Computed values

Formula; Space group; System; Method; Result
strontium hafnium titanium oxide Sr8HfTi7O24; #107; -; r2SCAN, harmonic; "lowest Γ-point optical phonon frequency (r2SCAN, negative if imaginary) -101 cm-1; maximum Γ-point phonon frequency ω_max (r²SCAN, no non-analytic term correction) 885 cm-1; DFT (r2SCAN) frequency of the lowest-lying period-doubling lattice mode (imaginary taken as negative) -98 cm-1; r²SCAN minimum phonon frequency (negative if imaginary, otherwise set to 0) -101 cm-1; maximum phonon energy ħω_max (r²SCAN) 887 cm-1"
Be2Ge2As3P; #5; niobium substitutional on germanium; the study of a defect in HSE06 (with r2SCAN's lattice and size correction); "donor level below the CBM (HSE06) 1.26 eV; HSE06 defect acceptor level above the VBM 0.89 eV; deepest defect level from the nearest band edge (HSE06) 0.43 eV"
La2Ni2Ag; Cmmm; (041) surface, no spin; DFT-r2SCAN; E_vac − E_F 2.68 eV
pyrochlore Y2Mn2O7; -; -; r2SCAN+U+rVV10; "mass per unit volume 5.49 g/cm^3; energy above the lowest-energy combination of other phases -58 meV atom⁻¹"
FeAlO(PO4); #14; gap: HSE06, wavelength: 589, thickness: 500; r2SCAN+U with independent particles and HSE06's gap; "abs. coeff. (589 nm) 0.00 per μm; theoretical maximum solar cell efficiency for a film 500 nm thick 0.0 %; IPA optical dielectric constant 2.60; V_d 59.2"
monoclinic AlNbO4; -; -; DFT-r2SCAN; volume 11.8 Å³ per atom
Co-Ir compound Co5Ir3; #15; (010) surface; DFT-r2SCAN; E_surf 2.31 J m⁻²
LaAuAl3; I4mm; -; DFT-r2SCAN; ΔH_f -0.72 eV atom⁻¹
L12 LuPt3; -; -; DFT-r2SCAN; "mass per unit volume 18.98 g/cm^3; energy above the lowest-energy combination of other phases -173 meV atom⁻¹; cohesive energy E_c 6.46 eV atom⁻¹; total density of states (TDOS) at E_F 0.74 per eV per atom"
chalcopyrite AgAlTe2; -; -; DFT-HSE06; ΔH_f -0.50 eV atom⁻¹
Ba2Sc2O5; Ima2; -; DFT-r2SCAN; bulk modulus K 108 GPa
Pu-In-Bi compound Pu2In3Bi3; #47; -; DFT-r2SCAN; "elongation of the Wulff polyhedron 1.01; flatness of the equilibrium crystal habit 1.149; weighted surface energy of the Wulff shape 0.55 J m⁻²; formation energy ΔE_f for a 5 nm crystallite -0.312 eV atom⁻¹"
Sc-Au compound ScAu2; #139; -; DFT-r2SCAN; bulk modulus K 132 GPa
Sc-Ni-Sn compound ScNi4Sn; #216; (111) surface, slab: large; RPBE; "RPBE adsorption energy of C 2.04 eV; RPBE adsorption energy of O -0.37 eV; DFT-RPBE ΔΔE_ads(C − O) 2.41 eV"
zirconium titanium oxide Zr2TiO6; #136; -; r2SCAN+rVV10; ΔH_f -3.59 eV atom⁻¹
rubidium niobium selenide Rb3NbSe4; #62; -; DFT-HSE06; calculated direct gap E_g^dir 2.79 eV
LaMn2Ge2; I4/mmm; -; DFT-r2SCAN; minimum site-exchange energy of two unlike atoms 2.48 eV
Rh3SbTe; #26; -; r2SCAN+rVV10; ΔH_f -0.34 eV atom⁻¹
Y2Si4CN6; P21/c; -; an optimally tuned hybrid (PBE-based, with a spin-orbit correction); calculated band gap indirectness (E_dir − E_g) from the optimally tuned hybrid 0.03 eV
sodium barium tantalum oxide NaBa3TaO6; #167; -; DFT-r2SCAN; calculated band gap 3.90 eV
PbMg8Zn3Te12; P1; -; DFT-r2SCAN; r2SCAN high-frequency relative permittivity 5.95
Ca-Ag-Al compound CaAg4Al2; #139; -; DFT-r2SCAN; "modulus of rigidity 30 GPa; E 81 GPa"
strontium bismuth oxide Sr7Bi3O2; #139; (101) surface; DFT-r2SCAN; E_surf 0.47 J m⁻²
bismuth scandium oxide Bi3ScO6; #148; sodium at an interstitial site; r2SCAN, against HSE06's band edges; "donor transition level below the conduction band minimum 0.80 eV; acceptor transition level relative to the valence band maximum 2.67 eV; ionisation energy of the defect's deepest level with respect to the closer band edge 0.80 eV"
Bi2TeBr; #166; -; r2SCAN+rVV10; volume 35.8 Å³ per atom
Ti-Ag-Zn compound Ti4AgZn; #123; -; DFT-r2SCAN; bulk modulus K 122 GPa
Na12Co4SiO4(CO3)4(PO4)3; #1; -; r2SCAN+U; ΔH_f -2.10 eV atom⁻¹
In3Te2Se2 (201) surface; #12; -; r2SCAN+rVV10; E_surf 0.36 J m⁻²
CuCd2InS4; I-42m; -; DFT-r2SCAN; ΔH_f -0.71 eV atom⁻¹
Ca16HfGe15O48 (121) surface; #2; -; DFT-r2SCAN; E_surf 1.35 J m⁻²
La3Cu28SiO48; #1; -; r2SCAN+U; "mass per unit volume 6.38 g/cm^3; energy above the lowest-energy combination of other phases 162 meV atom⁻¹"
AgZnGaS3; I-42d; -; DFT-HSE06; ΔH_f -0.73 eV atom⁻¹